Computed values

Task: estimate the evGW0@PBEsol result for ordered Ge<sub>0.5</sub>Sn<sub>0.25</sub>Si<sub>0.25</sub>O<sub>2</sub> [Pmmm].
Answer: calculated bandgap 4.10 eV

Q: What does MACE-MPA-0 (machine-learned potential) give for Cs1 Hf1 I3 [P6<sub>3</sub>/mmc]?
A: The lowest zone-center optical phonon frequency (negative if imaginary) is -34.08 cm⁻¹.

Task: estimate the r2SCAN result for Ag2 Ni2 W1 [C2/m] (-3% biaxial strain in the (001) plane, other dimensions held).
Answer: average DOS within approximately ±0.2 eV of the Fermi level 0.333 states/eV per atom

Q: What does PBEsol give for Ga1 Ni9 Sc2 [P4/mmm] (-2.4% biaxial strain in the (001) plane)?
A: The strain along the (001) plane normal is 3.026 %.

Q: What does PBEsol give for Cd3 Cr1 Te4 [P-43m]?
A: The ΔH<sub>f</sub> is -0.11 eV atom⁻¹.

Task: estimate the optB88-vdW result for Co1 Nb1 Si1 [Imma].
Answer: average DOS within approximately ±0.2 eV of the Fermi level 0.781 states/eV per atom

Q: What does LDA give for Cs2SnF6 [Fm-3m]?
A: The average high-frequency dielectric constant is 2.132, the static refractive index n(0) averaged over directions is 1.460, the n<sub>e</sub> − n<sub>o</sub> is 0.000 and the lowest zone-center optical phonon frequency (negative if imaginary) is 81.05 cm⁻¹.

Task: estimate the HSE06 result for La4 Ni1 O8 [Cmmm].
Answer: lattice parameter along the a axis 5.288 angstrom, lattice parameter b 12.69 angstrom, c lattice constant 5.301 angstrom, density 6.931 g/cm³ and ⟨d<sub>NN</sub>⟩ 2.078 angstrom

Q: What does r2SCAN give for Al1 Fe3 In1 Si3 [P-1] (+1% biaxial strain in the (001) plane)?
A: The strain energy per atom is 2.654 meV/atom and the direction-averaged in-plane stress σ<sub>ip</sub> (positive for tension) is 3.336 GPa.

Q: What does v2-sregTM give for Cu1 O4 Sn3 [P4mm] (+2% biaxial strain in the (001) plane)?
A: The average DOS within approximately ±0.4 eV of the Fermi level is 0.246 states/eV per atom.

Q: What does LAK give for B1 Br1 O3 Sn2 [P321]?
A: The average volume per atom is 20.4 Å³ per atom.

Q: What does rev-vdW-DF2 give for Pd1 Te4 Ti1 [Cm]?
A: The average DOS within approximately ±0.2 eV of the Fermi level is 0.454 states/eV per atom.